formula  symmetry  system  functional  remark  result
V_O + H near the interface of a-Al2O3 on a-InGaZn4O7  -  6.4 Å into the amorphous InGaZn4O7 from interface 1  HSE06 hybrid DFT  one site in one model; shallow levels aren't counted; the passivant doesn't stay bonded at the defect; includes a wider rearrangement of the stack  stable charge state q at E_F = E_V (amorphous InGaZn4O7) 3 e; thermodynamically stable charge state for E_F at the a-InGaZn4O7 CBM 1 e
SiBCN (amorphous, 8 at% H, model formula Si28B24N54C8H10)  -  one H2O molecule, at one cell's bottleneck, in a ring of 3 Si, 4 B, 1 C and 6 N atoms, centred 1.63 Å from the nearest atom of the undisturbed glass, closest contact H to N 1.64 Å, at the transition state  r2SCAN+rVV10  the glass is a bond-switching model; for the intact gas, which may also react with the glass  harmonic wavenumber ν̃ of the 7th highest guest mode in a rigid glass matrix 410 cm^-1; harmonic wavenumber ν̃ of the 8th highest guest mode in a rigid glass matrix 290 cm^-1
reaction RhH(PF3)4(g) + SiH3N(CH3)2(g) → RhSi(s) + 4 PF3(g) + CH3NCH2(g) + 5/2 H2(g)  -  -  r2SCAN+rVV10//rev-vdW-DF2  this method missed its lab check, putting depositions too far uphill  reaction energy (electronic) 2.54 eV; free energy of reaction, ΔG_r, at 200 °C and a partial pressure of 1 bar for each gas -1.63 eV; free energy of reaction, ΔG_r, at 300 °C and a partial pressure of 1 bar for each gas -2.40 eV; free energy of reaction, ΔG_r, at 400 °C and a partial pressure of 1 bar for each gas -3.15 eV
antipolar orthorhombic (Pbca) ZrO2 with Ba on 9.38% of the cation sites and compensating vacancies on 4.69% of the O sites  -  stress-free, one quasi-random Zr29Ba3O61 cell  r2SCAN meta-GGA  not checked against measurements; the polar phase is strongly distorted  energy relative to the polar orthorhombic Pca2_1 phase -1.6 meV per formula unit
the gas-phase dissociation IrF(NH2)⁻ → Ir(NH2)⁻ + F  -  -  ωB97M-V//ωB97X-D3(BJ)  not checked against measurements  dissociation energy at 0 K 5.70 eV
SiCl2 adsorbed on amorphous SiO2 with 4.1 OH per nm²  -  coverage 0.69 per nm², reacted: its Si on 1 O and 1 Si, inserted into a surface bond, and in the surface 1 Si-O bond opened  rev-vdW-DF2//r2SCAN+rVV10  the same calculation in r2SCAN+rVV10 missed its lab check; one small patch, and a learned potential made the glass; the surface is metastable, as it has a lower form; other products may be lower  reactive adsorption energy E_ads vs. gas-phase adsorbate (more negative = stronger binding) -1.71 eV
the aqueous cleavage of the Hf-O bond of Hf(OH)3-OHf(OH)3 (a cluster model of HfO2) by NH2OH (by its O)  -  3 further explicit waters, etchant at 1 mol/L, a path on which the metal first binds the new group  LC-ωPBE-D3(BJ)/SMD//B3LYP-D4  this method missed its lab check; includes the metal's uptake of water; the metal may hold too few waters; forms with a further bridge, which can be much lower, were left out  free energy of the product complex with respect to the isolated reactants at 25 °C -68.9 kJ mol⁻¹
Ag + Hf system (two neutral atoms in free space)  -  lowest electronic state found, head-on collision, by centre-of-mass energy  scalar-relativistic CCSD(T)  not checked against measurements  turning-point distance for a collision energy of 300 eV 0.953 angstrom
rhenium (Re)  P6_3/mmc  H_i defect, under 1 bar of H2, if no compound forms  r2SCAN meta-GGA  -  log₁₀ solubility of H (H/host atomic ratio) at 100 °C -4.7; log₁₀ solubility of H (H/host atomic ratio) at 400 °C -4.1; log₁₀ solubility of H (H/host atomic ratio) at 800 °C -3.8
gaseous 1-isopropylcyclopentadiene (iPrCpH)  -  C atom (bonded to H and 2 C; C-C 1.35 to 1.50 Å), isolated molecule  HSE06 ΔSCF on r2SCAN+rVV10 geometries  -  C 1s core-electron binding energy (CEBE) relative to vacuum after calibration to a single measured line 289.70 eV; ΔBE(C 1s) vs. gas-phase CH4 (reference C bonded to 4 H) -1.14 eV
gaseous GaHMeCl⁻  -  doublet, anion of: chlorohydrido(methyl)gallium  ωB97X-D3(BJ)  -  q_Hirshfeld(Ga) -0.02 e; Hirshfeld charge of the monatomic H ligand on the Ga center -0.21 e; Hirshfeld charge on the CH₃ ligand -0.32 e; q_Hirshfeld(Cl) -0.45 e; Hirshfeld ρ_s(Ga) 0.75; Hirshfeld atomic spin population of the lone hydrogen atom on the central gallium 0.08
Be + Sr system (two neutral atoms in free space)  -  lowest electronic state found, relative to the separate atoms  scalar-relativistic CCSD(T)  not checked against measurements; less sure, as one determinant describes the pair poorly  interaction potential at an internuclear distance of 1.2 Å 20.94 eV; interaction potential at an internuclear distance of 1.3 Å 15.06 eV; interaction potential at an internuclear distance of 1.4 Å 11.23 eV; interaction potential at an internuclear distance of 1.5 Å 8.675 eV; interaction potential at an internuclear distance of 1.6 Å 6.905 eV; interaction potential at an internuclear distance of 1.8 Å 4.625 eV
CoSi2  Fm-3m  interstitial Sn  PBEsol + defect scattering theory  not checked against measurements; may not be converged with the cell's size  residual resistivity increase per at.% of defects, dilute limit 7.73 μΩ cm per at.%
gaseous c-C4F8  -  name: octafluorocyclobutane  ωB97X-D3(BJ)  -  Hirshfeld charge per F atom -0.06 e; Hirshfeld charge per C atom 0.11 e
reaction of Mo(C6H6)2 gas with 6 CH3CH2OH gas to form solid molybdenum, 6 CH3CHO(g) and 6 C2H4(g)  -  -  optB88-vdW//rev-vdW-DF2  this method missed its lab check, putting depositions too far uphill  reaction energy (electronic) 4.78 eV; free energy of reaction, ΔG_r, at 200 °C and a partial pressure of 1 bar for each gas -0.40 eV; free energy of reaction, ΔG_r, at 300 °C and a partial pressure of 1 bar for each gas -1.32 eV; free energy of reaction, ΔG_r, at 400 °C and a partial pressure of 1 bar for each gas -2.23 eV
bare NiSi(010), in the setting Pnma, whose b is the shortest axis  -  Cl atom (bonded to Si of the surface) of reacted ClF3 (split into Cl (on Si) and 3 × F (on Si)), coverage 0.89 per nm²  RPBE ΔSCF on r2SCAN+rVV10 geometries  its lab check passed, but had no case like this; the thin slab distorts; the surface is metastable, as it has a lower form; other products may be lower  Fermi-referenced Cl 2p3/2 XPS binding energy calibrated to a single measured peak 198.43 eV
saturated AlN(10-10) with one Al–NH2 bond per topmost Al and one N–H bond per topmost N  -  band of the wag of NH2 bonded to Al and Hf (mixed with the twist of NH2 bonded to Al and Hf; one mode per cell) at the reacting site after the step N-H* + HfCl4 → N-HfCl3* + HCl, 0.9 nm² cell  HSE06-D3(BJ)  the product may have lower forms  harmonic wavenumber 895 cm^-1
RuCp2 adsorbed on bare monoclinic WO3(001)  -  coverage 0.92 per nm², intact  r2SCAN+rVV10  the gap nearly closes, so it's sensitive to the cell and method  total Bader charge summed over the adsorbate atoms, net of nuclear charge 0.29 e; adsorbate-induced shift of the vacuum level -1.30 eV; absolute Hirshfeld spin moment of the adsorbate 0.23 μ_B
HfZrO4  Pc  In migration by the interstitial mechanism, an ordered alloy, path: the lowest for long-range travel along one line, charge +1  r2SCAN meta-GGA  a rival form or path lies close; not checked against measurements  ΔP_min, lowest principal value of the transition-state elastic dipole tensor less the orientational average of the ground-state one (P > 0 for expansion) -0.2 eV; intermediate principal component of the activation elastic dipole, saddle point minus orientation-averaged ground state (positive if it expands the crystal) 2.4 eV; highest principal value of the activation elastic dipole tensor (saddle point minus orientation-averaged ground state, positive for expansion) 16.6 eV
InGaZnO4 (amorphous)  -  Zn atom (bonded to 4 O; to 5 O without the defect; 2.19 Å from the defect) at an O vacancy holding one H (charge -1; as H on metal; the missing O was bonded to 2 In and 2 Zn; nearest metals Zn at 1.6 Å, Zn at 2.2 Å, In at 2.3 Å, In at 2.6 Å and Zn at 3.1 Å)  HSE06 on r2SCAN geometries  such values missed their lab check; a learned potential made the glass; it may ionize in a larger cell; metals trap two of the electrons, and in HSE06 such forms are almost never as stable as charge +1; includes a lasting rearrangement of the glass  ⁶⁷Zn quadrupolar coupling constant C_Q 19.1 MHz
Au3Cd5  I4/mcm  r2SCAN structure  r2SCAN + Boltzmann transport with a constant mean free path  not checked against measurements  Δρ_⊥/ρ_0 (orbital, averaged over three axes, Bλ = 100 T·nm) 4.2 %; Δρ_⊥/ρ_0 (orbital, averaged over three axes, Bλ = 1000 T·nm) 70 %; ordinary (orbital) longitudinal magnetoresistance averaged over three axes at a field–mean-free-path product of 100 T nm 2.9 %; ordinary (orbital) longitudinal magnetoresistance averaged over three axes at a field–mean-free-path product of 1000 T nm 39 %
hydroxylated monoclinic HfO2(-111), with 2.3 terminal OH and 2.3 bridging OH per nm²  -  surface O atom (bonded to Hf, and to Si of the adsorbate; accepting an H bond from O; level with the adsorbate-free surface's top heavy atom) beside the adsorbed product of the step O-H* + SiPh(OMe)3 → O-SiPh(OMe)2* + MeOH, coverage 0.76 per nm²  r2SCAN on r2SCAN+rVV10 geometries  the product may have lower forms  net Bader charge of the oxygen atom in the ground state -1.47 e; Bader charge of O with the core hole (hole charge included) -0.85 e
normal Hf-O bond near the interface of a-HfO2 on a-In2O3  -  2.0 Å into the amorphous HfO2 from interface 1, total charge 0, reaction: among the atoms of Hf-O + HF, a step that breaks In-O, In-O, In-O, In-O, In-O, Hf-O, Hf-O, Hf-F, Hf-O, Hf-O and Hf-F and forms In-O, In-O, In-O, In-O, Hf-O, Hf-O, Hf-F, Hf-F, Hf-O and Hf-O  r2SCAN+rVV10  one path at one site in one model; may include a change elsewhere in the stack; not checked against measurements  ΔE = E_final − E_initial 0.54 eV
amorphous In-Ga-Zn oxide (In:Ga:Zn = 5:1:3)  -  O atom (bonded to 3 In and 1 Zn at 1.92 to 2.27 Å), defect-free, quenched sample 1  LAK on r2SCAN geometries  such values missed their lab check; a learned potential made the glass; the sign means little, as η is near 1  ¹⁷O NMR quadrupolar coupling parameter C_Q -1.33 MHz
WO2F2 on Si-terminated tetragonal WSi2(112)  -  -  optB88-vdW//rev-vdW-DF2  the same calculation in rev-vdW-DF2 missed its lab check  binding energy to the surface (negative if bound) -3.05 eV; formation energy w.r.t. W(s) + HF(g) + H2O(g) + H2(g) -4.21 eV
a-HfO2 on monolayer WSe2  -  Hf atom (bonded to 7 O at 2.07 to 2.36 Å; 6.6 Å into the amorphous HfO2 from the interface) in a stack  HSE06 on HSE06+D3(BJ) geometries  one small model of the interface  IAO partial charge on Hf in the ground state 1.55 e
polar orthorhombic Hf0.5Zr0.5O2 (space group 29) with cation-site La at 6.25% and compensating O vacancies on 1.56% of the O sublattice  -  clamped to the polar phase's (111) plane at -2% biaxial strain, in its own lowest orientation, one quasi-random Hf15Zr15La2O63 cell  HSE06 on r2SCAN+rVV10 geometries  not checked against measurements  calculated band gap E_g (counting any defect levels) 5.09 eV
vapor-phase Si2H6 addition to RuO4 producing RuO2(SiH3O)2  -  -  r2SCAN-D4 on a saddle from the learned potential OrbMol-v2  not checked against measurements; DFT didn't confirm this saddle  singlet TS electronic energy with respect to the isolated reactants 43.5 kJ mol⁻¹
AlFI2* → AlI2* + F* on Al/Rh-terminated RhAl(110)  -  -  harmonic transition-state theory on rev-vdW-DF2  this method missed its lab check on barriers; a pose with a barely broken bond is lower; only an estimate, as no saddle converged  log10 of the site-normalized backward rate constant in s⁻¹ at unit coverages, 300 °C 11.5
gaseous MoCl3(OEt)⁺  -  doublet, cation of: trichloro(ethoxo)molybdenum  ωB97X-D3(BJ)  -  maximum Hirshfeld net spin (α − β) at any one chlorine centre 0.10; Hirshfeld spin population ρ_s(OEt) 0.03
gas-phase reaction MoOI3 → MoOI2 + I  -  -  CCSD(T)//PBE0-D3(BJ)  not checked against measurements  reaction enthalpy at 298 K 206.2 kJ mol⁻¹
gallium and niobium co-doped HfO2, monoclinic P21/c polymorph, 12.5% and 12.5% of cation sites respectively  -  stress-free, one quasi-random Hf24Ga4Nb4O64 cell  HSE06 on r2SCAN+rVV10 geometries  not checked against measurements  energy relative to the polar orthorhombic Pca2_1 phase -67.6 meV per formula unit